* CaSr₂F₆ (P3̄m1, No. 164): LDA (remark: without LO-TO splitting) top optical phonon 397 cm⁻¹
* FeRuZr₂Se₂ (R3m, No. 160): PBE (remark: without LO-TO splitting) top optical phonon 254 cm⁻¹
* ordered GeS₀.₂Se₀.₄Te₀.₄ (R3m, No. 160): SevenNet-0 (machine-learned potential) (remark: without LO-TO splitting) top optical phonon 213 cm⁻¹
* SnNiAs₂ (R3m, No. 160): PET-OMat-S (machine-learned potential) (remark: without LO-TO splitting) top optical phonon 252 cm⁻¹
* In4GaTe5 (C2/m): MACE-MPA-0 (machine-learned potential) (remark: without LO-TO splitting) top optical phonon 101 cm⁻¹
* TiHfC (R3m, No. 160): SevenNet-0 (machine-learned potential) (remark: without LO-TO splitting) top optical phonon 542 cm⁻¹
* ordered Hf₀.₅Zr₀.₅N (I4₁/amd, No. 141): PET-OMAD-S (machine-learned potential) (remark: without LO-TO splitting) top optical phonon 530 cm⁻¹
* BiSbSe₃ (R3m, No. 160): PBE+D3(BJ) (remark: without LO-TO splitting) top optical phonon 194 cm⁻¹
* CuCo (P6̄m2, No. 187): PBEsol (remark: without LO-TO splitting) top optical phonon 279 cm⁻¹
* SnGeSb₂Te₅ (Cm, No. 8): MACE-MPA-0 (machine-learned potential) (remark: without LO-TO splitting) top optical phonon 142 cm⁻¹
* In5P3AsSb (R3m): PBE (remark: without LO-TO splitting) top optical phonon 303 cm⁻¹
* BiIn₂Te₃ (P3̄m1, No. 164): PBEsol (remark: without LO-TO splitting) top optical phonon 112 cm⁻¹
* W₆Ti (C2/m, No. 12): EAM (force field) (remark: without LO-TO splitting) top optical phonon 298 cm⁻¹
* ordered Hg₀.₅Zn₀.₅Se (P3m1, No. 156): Stillinger-Weber (force field) (remark: without LO-TO splitting) top optical phonon 317 cm⁻¹
* Ga₃In₃S₂Se₄ (Cm, No. 8): SevenNet-l3i5+D3(BJ) (machine-learned potential) (remark: without LO-TO splitting) top optical phonon 289 cm⁻¹
* TiCdCl₆ (C2, No. 5): PET-MAD-S 1.6+D3(BJ) (machine-learned potential) (remark: without LO-TO splitting) top optical phonon 337 cm⁻¹
* Mo₂WSi₆ (C222, No. 21): PET-OMat-S+D3(BJ) (machine-learned potential) (remark: without LO-TO splitting) top optical phonon 437 cm⁻¹
* In5P3As2 (I-4m2): SevenNet-0 (machine-learned potential) (remark: without LO-TO splitting) top optical phonon 301 cm⁻¹
* ordered Na₀.₅Li₀.₅AlO₂ (C2/m, No. 12): SevenNet-l3i5 (machine-learned potential) (remark: without LO-TO splitting) top optical phonon 670 cm⁻¹
* IrSnO₄ (I4₁md, No. 109): MACE-MPA-0 (machine-learned potential) (remark: without LO-TO splitting) top optical phonon 687 cm⁻¹
* ordered Ba₀.₅Sr₀.₅HfO₃ (I4̄2m, No. 121): PBE (remark: without LO-TO splitting) top optical phonon 777 cm⁻¹
* Ga₂InB₂P₅ (I4̄m2, No. 119): MACE-MPA-0 (machine-learned potential) (remark: without LO-TO splitting) top optical phonon 493 cm⁻¹
* AlInS₃ (R3̄, No. 148): PBE (remark: without LO-TO splitting) top optical phonon 359 cm⁻¹
* MoTiC (I4̄m2, No. 119): SevenNet-0 (machine-learned potential) (remark: without LO-TO splitting) top optical phonon 750 cm⁻¹
* InMg₄Sb (R3̄m, No. 166): MACE-MPA-0 (machine-learned potential) (remark: without LO-TO splitting) top optical phonon 213 cm⁻¹
* NbZr₂CN₂ (Imm2, No. 44): SevenNet-l3i5 (machine-learned potential) (remark: without LO-TO splitting) top optical phonon 574 cm⁻¹
* NiRuHf₂ (P4/mmm, No. 123): MACE-MPA-0 (machine-learned potential) (remark: without LO-TO splitting) top optical phonon 145 cm⁻¹
* MnFe3 (Cmmm): PET-OMat-S (machine-learned potential) (remark: without LO-TO splitting) top optical phonon 307 cm⁻¹
* FeMgF₄ (Cmmm, No. 65): PET-OMat-S (machine-learned potential) (remark: without LO-TO splitting) top optical phonon 482 cm⁻¹
* PbZnTe2 (P63mc): PET-OMat-S+D3(BJ) (machine-learned potential) (remark: without LO-TO splitting) top optical phonon 203 cm⁻¹
* BiNbLi₂O₆ (R3̄, No. 148): PBEsol (remark: without LO-TO splitting) top optical phonon 750 cm⁻¹
* CdPb₃S₄ (R3̄m, No. 166): PBE (remark: without LO-TO splitting) top optical phonon 234 cm⁻¹